| Formula | Space group | Method | Remark | Energy of mixing ΔE_mix (reference states: Hf₂Ti₂BiSb and Hf₂Ti₂AsSb, both in space group I4mm) [meV per atom] |
|---|---|---|---|---|
| Hf₄Ti₄BiAsSb₂ | Amm2 | optB88-vdW | doubtful: the cell and its end members may not have kept one structure | 27.52 |